Computed values

Compound  Symmetry  System  Method  Remark  Result
4H-SiC  P63mc  Co on C's site, 4H polytype, quasi-cubic (k) C site, charge -1, Co relaxed off the site, like an interstitial beside a vacancy, no free-carrier scattering, 1e20 defects/cm³, averaged over directions  PBEsol (partly with r²SCAN force constants) + T-matrix and Boltzmann transport  the same calculation in r2SCAN missed its lab check on dopants that give free carriers; the defect's scattering is probably a little low; from a small supercell, whose images affect the defect strongly  reduction of the lattice thermal conductivity at 300 K 69 %; added thermal resistivity at 300 K 5.3 m K/kW
AlSb  F-43m  gallium dopant on an aluminum site, neutral, 1e20 defects/cm³  r²SCAN + T-matrix and Boltzmann transport  this method missed its lab check  reduction of the lattice thermal conductivity at 300 K 28 %; added thermal resistivity at 300 K 6.1 m K/kW
ZnInGaO₄  R3m  iron dopant on a gallium site, ordered model, charge +1, 4 unpaired electrons, no free-carrier scattering, 1e20 defects/cm³, averaged over directions  r²SCAN + T-matrix and Boltzmann transport  this method missed its lab check on dopants that give free carriers; the defect's scattering is probably a little low; leaves out scattering by the defect's spin or reorientation; the change in the bonds probably reaches beyond the atoms calculated; the real, disordered material conducts heat much less well; probably a little high, from the phonon mesh  reduction of the lattice thermal conductivity at 300 K 3.6 %; added thermal resistivity at 300 K 1.5 m K/kW
α-GaN  -  phosphorus dopant on a nitrogen site, neutral, 1e20 defects/cm³, averaged over directions  PBEsol (partly with r²SCAN force constants) + T-matrix and Boltzmann transport  the same calculation in r2SCAN missed its lab check  reduction of the lattice thermal conductivity at 300 K 33 %; added thermal resistivity at 300 K 2.2 m K/kW
corundum (Al₂O₃)  -  interstitial zinc atom, charge +2, no free-carrier scattering, 1e20 defects/cm³, averaged over directions  r²SCAN + T-matrix and Boltzmann transport  this method missed its lab check on dopants that give free carriers; the defect's scattering is probably a little low  reduction of the lattice thermal conductivity at 300 K 26 %; added thermal resistivity at 300 K 8.9 m K/kW
B1 MgO  -  potassium dopant on a magnesium site, charge -1, no free-carrier scattering, 1e20 defects/cm³  HSE06 (partly with r²SCAN force constants) + T-matrix and Boltzmann transport  the same calculation in r2SCAN missed its lab check on dopants that give free carriers; the defect's scattering is probably a little low  reduction of the lattice thermal conductivity at 300 K 21 %; added thermal resistivity at 300 K 4.7 m K/kW
zincblende GeSi  -  interstitial boron atom, ordered model, charge +1, no free-carrier scattering, 1e20 defects/cm³  HSE06 (partly with r²SCAN force constants) + T-matrix and Boltzmann transport  the same calculation in r2SCAN missed its lab check on dopants that give free carriers; from a small supercell, whose images affect the defect strongly; the real, disordered material conducts heat much less well  reduction of the lattice thermal conductivity at 300 K 37 %; added thermal resistivity at 300 K 4.4 m K/kW
zinc-blende GaP  F-43m  V on Ga's site, neutral, 2 unpaired electrons, 1e20 defects/cm³  r²SCAN + T-matrix and Boltzmann transport  this method missed its lab check; leaves out scattering by the defect's spin or reorientation  reduction of the lattice thermal conductivity at 300 K 36 %; added thermal resistivity at 300 K 5.4 m K/kW
BN  F-43m  Y on B's site, neutral, 1e20 defects/cm³  PBEsol (partly with r²SCAN force constants) + T-matrix and Boltzmann transport  the same calculation in r2SCAN missed its lab check; from a small supercell, whose images affect the defect strongly  reduction of the lattice thermal conductivity at 300 K 68 %; added thermal resistivity at 300 K 2.4 m K/kW
α-Ga₂O₃  R-3c  interstitial iron atom, charge +2, 4 unpaired electrons, no free-carrier scattering, 1e20 defects/cm³, averaged over directions  PBEsol (partly with r²SCAN force constants) + T-matrix and Boltzmann transport  the same calculation in r2SCAN missed its lab check on dopants that give free carriers; the defect's scattering is probably a little low; leaves out scattering by the defect's spin or reorientation  reduction of the lattice thermal conductivity at 300 K 24 %; added thermal resistivity at 300 K 21 m K/kW
wurtzite AlN  P6₃mc  boron dopant on an aluminum site, neutral, 1e20 defects/cm³, averaged over directions  r²SCAN + T-matrix and Boltzmann transport  this method missed its lab check  reduction of the lattice thermal conductivity at 300 K 24 %; added thermal resistivity at 300 K 0.94 m K/kW
beta-Si₃N₄  -  germanium dopant on a silicon site, neutral, 1e20 defects/cm³, averaged over directions  r²SCAN + T-matrix and Boltzmann transport  this method missed its lab check; this method makes the pure crystal's conductivity far too high; a defect's relative effect may be much too large  reduction of the lattice thermal conductivity at 300 K 48 %
zincblende GaAs  F-43m  antimony dopant on a gallium site, neutral, 1e20 defects/cm³  HSE06 (partly with r²SCAN force constants) + T-matrix and Boltzmann transport  the same calculation in r2SCAN missed its lab check; rough, as its electronic state depends on the k-points; the force constants are rough  reduction of the lattice thermal conductivity at 300 K 64 %; added thermal resistivity at 300 K 39 m K/kW
diamond (C)  -  interstitial arsenic atom, charge +2, 1 unpaired electron, no free-carrier scattering, 1e20 defects/cm³  PBEsol (partly with r²SCAN force constants) + T-matrix and Boltzmann transport  the same calculation in r2SCAN missed its lab check on dopants that give free carriers; leaves out scattering by the defect's spin or reorientation; from a small supercell, whose images affect the defect strongly  reduction of the lattice thermal conductivity at 300 K 83 %; added thermal resistivity at 300 K 2.1 m K/kW
cubic BAs  F-43m  vacancy on B's site, charge -3, no free-carrier scattering, 1e20 defects/cm³  PBEsol (partly with r²SCAN force constants) + T-matrix and Boltzmann transport  the same calculation in r2SCAN missed its lab check on dopants that give free carriers; from a small supercell, whose images affect the defect strongly; a lower structure may have been missed; this charge state may not be the stable one  reduction of the lattice thermal conductivity at 300 K 91 %; added thermal resistivity at 300 K 8.2 m K/kW
wurtzite ZnO  -  iron dopant on a zinc site, charge +1, 5 unpaired electrons, no free-carrier scattering, 1e20 defects/cm³, averaged over directions  PBEsol (partly with r²SCAN force constants) + T-matrix and Boltzmann transport  the same calculation in r2SCAN missed its lab check on dopants that give free carriers; the defect's scattering is probably a little low; leaves out scattering by the defect's spin or reorientation  reduction of the lattice thermal conductivity at 300 K 7.2 %; added thermal resistivity at 300 K 1.7 m K/kW
zincblende AlP  -  phosphorus vacancies, charge +3, no free-carrier scattering, 1e20 defects/cm³  HSE06 (partly with r²SCAN force constants) + T-matrix and Boltzmann transport  the same calculation in r2SCAN missed its lab check on dopants that give free carriers; the defect's scattering is probably a little low; a lower structure may have been missed; this charge state may not be the stable one  reduction of the lattice thermal conductivity at 300 K 66 %; added thermal resistivity at 300 K 18 m K/kW
ZB InP  -  gadolinium dopant on an indium site, neutral, 1e20 defects/cm³  r²SCAN + T-matrix and Boltzmann transport  this method missed its lab check  reduction of the lattice thermal conductivity at 300 K 62 %; added thermal resistivity at 300 K 26 m K/kW
diamond-cubic Ge  Fd-3m  N on Ge's site, charge -1, no free-carrier scattering, 1e20 defects/cm³  r²SCAN + T-matrix and Boltzmann transport  this method missed its lab check on dopants that give free carriers; sensitive to a small gap between the defect's levels  reduction of the lattice thermal conductivity at 300 K 30 %; added thermal resistivity at 300 K 7.2 m K/kW
baddeleyite-type HfO₂  -  fluorine dopant on an oxygen site, threefold O site, charge +1, no free-carrier scattering, 1e20 defects/cm³, averaged over directions  PBEsol (partly with r²SCAN force constants) + T-matrix and Boltzmann transport  the same calculation in r2SCAN missed its lab check on dopants that give free carriers; the defect's scattering is probably a little low; the host's anharmonic force constants fit less well than usual  reduction of the lattice thermal conductivity at 300 K 3.9 %; added thermal resistivity at 300 K 3.1 m K/kW
zincblende AlAs  -  tin dopant on an arsenic site, charge -1, no free-carrier scattering, 1e20 defects/cm³  r²SCAN + T-matrix and Boltzmann transport  this method missed its lab check on dopants that give free carriers; the defect's scattering is probably a little low  reduction of the lattice thermal conductivity at 300 K 56 %; added thermal resistivity at 300 K 13 m K/kW